Calculated properties

[HSEsol] Zn2SeTe in R3m, (0001) biaxial strain ε = +0.5% (a {111} plane of the underlying cubic structure): calculated largest spacing between adjacent energy levels near the Fermi level = 1.549 eV, calculated ε(lowest unoccupied) − ε(highest occupied) = 1.549 eV [measured: unstrained ZnSe0.5Te0.5 (alloy, F-43m): band gap 2.12 eV]
[r²SCAN+D4] Mg2ZnO3 (magnesium zinc oxide) in P-3m1, bismuth replacing magnesium (Bi_Mg), substitution level 1/8: calculated largest spacing between adjacent energy levels near the Fermi level = 2.183 eV, calculated ε(lowest unoccupied) − ε(highest occupied) = 0.000 eV
[HSE06 hybrid DFT] MgZnO2 (magnesium zinc oxide) in P3m1: calculated largest spacing between adjacent energy levels near the Fermi level = 3.018 eV, calculated ε(lowest unoccupied) − ε(highest occupied) = 3.018 eV [measured: Mg0.5Zn0.5O (alloy): band gap 4.5 eV (film)]
[HSE06@PBE] Zn2SSe in P3m1, neutral vacant selenium site (Va_Se) (site 2 of 3), calculated in a cell of 36 atoms: calculated largest spacing between adjacent energy levels near the Fermi level = 2.243 eV, calculated ε(lowest unoccupied) − ε(highest occupied) = 2.243 eV
[WC] Y2ScInN4 (yttrium scandium indium nitride) in R3m: calculated largest spacing between adjacent energy levels near the Fermi level = 0.790 eV, calculated ε(lowest unoccupied) − ε(highest occupied) = 0.790 eV
[rev-vdW-DF2] W4SeTe7 in P3m1: calculated largest spacing between adjacent energy levels near the Fermi level = 0.493 eV, calculated ε(lowest unoccupied) − ε(highest occupied) = 0.493 eV
[HSE06 hybrid DFT] Pb5CdTe6 (lead cadmium telluride) in P-1, neutral antisite tellurium on the lead sublattice (Te_Pb) (site 2 of 3), calculated in a cell of 24 atoms: calculated largest spacing between adjacent energy levels near the Fermi level = 1.064 eV, calculated ε(lowest unoccupied) − ε(highest occupied) = 1.064 eV
[r2SCAN meta-GGA] HfZr4O10 (hafnium zirconium oxide) in I4/m, yttrium replacing hafnium (Y_Hf), substitution level 1/4: calculated largest spacing between adjacent energy levels near the Fermi level = 3.932 eV, calculated ε(lowest unoccupied) − ε(highest occupied) = 0.000 eV
[WC] Ge3Si3N8 in Pm, Ga substituting for Ge (site 2 of 3), 1 in 6 (remark: doubtful: the moment doesn't fit the electron count, so bands are partly filled on this k-mesh): calculated largest spacing between adjacent energy levels near the Fermi level = 3.219 eV, calculated ε(lowest unoccupied) − ε(highest occupied) = 0.000 eV
[PBE0] hafnium titanate in P21212: calculated largest spacing between adjacent energy levels near the Fermi level = 5.003 eV, calculated ε(lowest unoccupied) − ε(highest occupied) = 5.003 eV [measured: HfTiO4 (orthorhombic, Pbcn): optical gap 3.42 eV (film, annealed, indirect allowed transition, XPS Hf:Ti 0.38:0.62, optical absorption)]
[rev-vdW-DF2] HfZrS4 in P-3m1, I substituting for S (next to 3 Zr), 1 in 16: calculated largest spacing between adjacent energy levels near the Fermi level = 0.797 eV, calculated ε(lowest unoccupied) − ε(highest occupied) = 0.000 eV
[optB88-vdW] polar orthorhombic zirconia, neutral vacant zirconium site (Va_Zr), calculated in a cell of 24 atoms (remark: doubtful: the moment doesn't fit the electron count, so bands are partly filled on this k-mesh): calculated largest spacing between adjacent energy levels near the Fermi level = 3.336 eV, calculated ε(lowest unoccupied) − ε(highest occupied) = 0.000 eV [measured: undoped ZrO2 (phase not stated): band gap 5.8 eV]
[HSE06 hybrid DFT] AlBN2, oxygen replacing nitrogen (O_N) (next to 2 B) in a sheet, substitution level 1/16: calculated largest spacing between adjacent energy levels near the Fermi level = 4.033 eV, calculated ε(lowest unoccupied) − ε(highest occupied) = 0.209 eV, largest local magnetic moment (spin contribution) = 0.027 μ_B
[HSE06@PBE] GeSi2N4 in P21/m, carbon replacing nitrogen (C_N) (site 2 of 4), substitution level 1/16: calculated largest spacing between adjacent energy levels near the Fermi level = 2.889 eV, calculated ε(lowest unoccupied) − ε(highest occupied) = 2.020 eV, total spin moment per cell = 1 μ_B, largest local magnetic moment (spin contribution) = 0.222 μ_B
[HSE06 hybrid DFT] MgAl2SiO6 in P-3m1, neutral vacant magnesium site (Va_Mg), calculated in a cell of 40 atoms: calculated largest spacing between adjacent energy levels near the Fermi level = 1.434 eV, calculated ε(lowest unoccupied) − ε(highest occupied) = 0.000 eV, total spin moment per cell = 2 μ_B, largest local magnetic moment (spin contribution) = 0.312 μ_B
[DFT-LDA] In2GaN3 (indium gallium nitride) in P3m1: calculated largest spacing between adjacent energy levels near the Fermi level = 0.200 eV, calculated ε(lowest unoccupied) − ε(highest occupied) = 0.200 eV
[PBE+D3(BJ)] GaAl5As4Sb2 in P1: calculated largest spacing between adjacent energy levels near the Fermi level = 0.796 eV, calculated ε(lowest unoccupied) − ε(highest occupied) = 0.796 eV
[SCAN] GaAlN2 (gallium aluminum nitride) in Pm: calculated largest spacing between adjacent energy levels near the Fermi level = 3.054 eV, calculated ε(lowest unoccupied) − ε(highest occupied) = 3.054 eV
[PW91] GaAl4As5 in Imm2, neutral As vacancy (next to 2 Al and 2 Ga), 30-atom cell: calculated largest spacing between adjacent energy levels near the Fermi level = 0.579 eV, calculated ε(lowest unoccupied) − ε(highest occupied) = 0.000 eV
[rev-vdW-DF2] W2Mo2S3Se5 in Pm, neutral Cu interstitial, 24-atom cell: calculated largest spacing between adjacent energy levels near the Fermi level = 0.566 eV, calculated ε(lowest unoccupied) − ε(highest occupied) = 0.000 eV
[vdW-DF-cx] W3MoSe8 (tungsten molybdenum selenide) in P-6m2, neutral interstitial copper (Cu_i), calculated in a cell of 36 atoms: calculated largest spacing between adjacent energy levels near the Fermi level = 0.219 eV, calculated ε(lowest unoccupied) − ε(highest occupied) = 0.000 eV
[GGA-PBE] Mg3ZnO4 (magnesium zinc oxide) in Cmmm, neutral vacant magnesium site (Va_Mg) (site 1 of 2), calculated in a cell of 32 atoms: calculated largest spacing between adjacent energy levels near the Fermi level = 3.275 eV, calculated ε(lowest unoccupied) − ε(highest occupied) = 0.000 eV
[HSE06 hybrid DFT] potassium hexafluorotitanate in P-3m1, neutral fluorine interstitial (F_i), calculated in a cell of 27 atoms: calculated largest spacing between adjacent energy levels near the Fermi level = 4.274 eV, calculated ε(lowest unoccupied) − ε(highest occupied) = 1.961 eV, total spin moment per cell = 1 μ_B, largest local magnetic moment (spin contribution) = 0.467 μ_B
[HSE06+D3(BJ)] sulvanite copper niobium sulfide in P-43m: calculated largest spacing between adjacent energy levels near the Fermi level = 2.675 eV, calculated ε(lowest unoccupied) − ε(highest occupied) = 2.675 eV